Computed values

We ran LDA on AuLaO2 (R-3m) and found that its cell volume per atom is 18.6 Å3/atom.
When Al2PdSe4 (P-42m) is calculated with r²SCAN, the electronic density of states near the Fermi level (within about 0.2 eV) is 0.671 states/eV per atom.
We ran PBEsol on GaFe2Ti3 (P4/mmm) and found that its bulk modulus B0 is 171 GPa.
We ran PET-OMat-S (machine-learned potential) on ordered Ga0.5Al0.25In0.25As0.75Sb0.25 (Cm) (-1% (100) biaxial strain) and found that its lowest optical phonon frequency at Γ (imaginary shown as negative) is 59.66 1/cm.
When MgCd6S7 (R3m) is calculated with PET-MAD-S 1.6 (machine-learned potential), the bulk modulus B0 is 60 GPa.
We ran PBEsol on Ba2N2Br (C2/c) (under uniaxial strain of -0.8% in the [100] direction) and found that its cell volume per atom is 23.8 Å3/atom.
When ordered Mg0.25Cd0.5Hg0.25Se (Pmm2) is calculated with PET-OMAD-S+D3(BJ) (machine-learned potential), the Hill shear modulus is 12.53 GPa, the E_VRH is 34.90 GPa, the isotropic Poisson ratio (VRH) is 0.392, the speed of sound (longitudinal, polycrystalline) is 3.460 km s⁻¹, the polycrystalline transverse sound velocity is 1.456 km s⁻¹ and the Debye temperature from elastic constants is 163.6 K.
We ran PET-OMAD-S (machine-learned potential) on 3C-SiC (F-43m) and found that its Hill shear modulus is 173.3 GPa, its E_VRH is 408.7 GPa, its ΔE relative to P63mc is -2.91 meV per atom, its isotropic Poisson ratio (VRH) is 0.179, its HV (empirical estimate) is 26.16 GPa and its speed of sound (longitudinal, polycrystalline) is 11.74 km s⁻¹. Experiment gives it a shear modulus of 168 GPa (β, single crystal, unrelaxed, resolved on {111}<110> slip system, from measured elastic constants), a Young's modulus of 410 GPa (beta, ceramic, sintered), a Poisson's ratio of 0.17 (β), a Vickers hardness of 2500 kgf/mm² (β, pressureless-sintered dense commercial ceramic) and a longitudinal speed of sound of 11.2 km/s (cubic).
When Tl2CaBr4 (C2/m) is calculated with SevenNet-l3i5 (machine-learned potential), the lowest optical phonon frequency at Γ (imaginary shown as negative) is 20.68 1/cm.
We ran LDA on Ba6HfO8 (Fm-3m) and found that its computed band-gap energy is 2.40 eV.
When Ni2Pt7 (P-31m) (+0.8% (11-20) biaxial strain) is calculated with HSE06, the computed band-gap energy is 0.00 eV.
When ordered Cd2BeS0.5Te2.5 (P3m1) is calculated with PBEsol, the computed band-gap energy is 0.59 eV.
When Rb3TeF (Pm-3m) is calculated with HSE06, the cell volume per atom is 34.3 Å3/atom.
We ran r²SCAN on TiMg2O4 (P-3m1) and found that its ΔEf is -3.05 eV/atom. When TiMg2O4 (Fd-3m) is measured, the formation enthalpy is -2164 kJ/mol (298 K).
When TiSc2O (P63/mmc) is calculated with r²SCAN, the electronic density of states near the Fermi level (within about 0.2 eV) is 0.796 states/eV per atom.
We ran r²SCAN on Cd2PbS3 (Imm2) (remark: without LO-TO splitting) and found that its highest optical phonon frequency at Γ is 286 1/cm.